Simulation summary

Crystal; Symmetry; Case; Functional; Remark; Specific surface energy [J m-2]
NaAuSe(11-20) surface; P6_3/mmc; 8.8 Å film; revPBE+D3; doubtful: it includes the strain energy of another functional's geometry; 0.5